Within DFT-PBE, CsBr (Pm-3m) (in the unit cell of TlBr) is found to have a mean nearest-neighbour (NN) spacing of 3.509 angstrom and an avg. NN distance at the Cs site (8 neighbors) of 3.509 angstrom.